formula	symmetry	method	result
RuMnCrSb	No. 216	r2SCAN	net magnetic moment μ 0.41 μB/atom
PuBiCeO2	No. 107	r2SCAN	DOS at the Fermi level (SOC included) 0.75 per eV per atom
Pd2CsCl8	No. 10	r²SCAN+rVV10	volume per atom 28.2 Å3/atom
CrO	No. 66	r²SCAN+U	K0 151 GPa
InAu2Sb	No. 166	r2SCAN	unscreened Drude ħω_p 8.53 eV; energy of the lowest plasmon mode 9.97 eV; negative of the ratio of the real to the imaginary part of the permittivity at 633 nm 1.3; opaque-surface solar absorptance α_sol 16 %; visible light transmittance of a 10 nm film 18 %; bandwidth of hyperbolic dispersion 0.00 eV
AgGeNbO5	No. 15	HSE06	calculated band gap 3.28 eV
V6MnGa	Pm-3	r2SCAN	imaginary part of the dielectric constant due to interband transitions at 3 eV 21; imaginary part of the dielectric constant due to interband transitions at 5 eV 10
Rb2KNaPb4	Cmcm	r2SCAN	calculated band gap 0.44 eV
MoCr2Ga	P42/mmc	r2SCAN	n(Mo 4d) per atom summed over filled states 5.4; mean energy of the filled molybdenum 4d states measured from the Fermi level -2.61 eV; n(Cr 3d) per atom summed over filled states 5.0; mean energy of the filled chromium 3d states measured from the Fermi level -2.09 eV; n(Ga 4s) per atom summed over filled states 1.1; mean energy of the filled gallium 4s states measured from the Fermi level -7.58 eV
TlSrPuCl6	P-31c	r²SCAN+U	formation energy per atom -2.27 eV per atom
Mn11HfB	No. 1	r2SCAN	magnetization 0.23 T; P(EF) 1 %
FeRu4Al3	P4/mmm	r2SCAN	formation energy per atom -0.57 eV per atom